Simulation summary

non-crystalline In–Ga–Zn oxide with [In]:[Ga]:[Zn] = 2:3:1, Ga atom (bonded to 5 O at 1.86 to 2.12 Å), melt-quench model no. 1, without defects / r2SCAN (remark: such values missed their lab check; a learned potential made the glass) / C_Q(⁷¹Ga): 9.6 MHz / η (EFG): 0.41